Calculated properties

formula & symmetry & theory & mean atomic volume [Å^3/atom] \\
\hline
La2S2Te & P-3m1 & SevenNet-0 (machine-learned potential) & 30 \\